Simulation summary

crystal	symmetry	case	functional	ordering energy from a machine-learned potential [meV per atom]
tetragonal Ti2W4Tc	I4/mmm	pair: Ti W	a learned potential, in random cells that it relaxed and DFT didn't	54